Simulation summary

According to r²SCAN+rVV10, enol-Hacac(ads) on pristine TaC(100) (0.78 intact molecules per nm²) has a shortest bond from adsorbate C to surface Ta of 2.35 Å, a shortest bond from adsorbate O to surface Ta of 2.07 Å, a largest change in C-O bond length on adsorption of 0.208 Å, a largest Δr(C–C) upon adsorption of 0.115 Å and a largest change in O-H bond length on adsorption of -0.052 Å.